Simulation summary

Formula & Symmetry & Theory & Calculated electronic band gap [eV] \\
\hline
EuAcS2 & P4/mmm, tetragonal & r2SCAN+rVV10 & 0.00 \\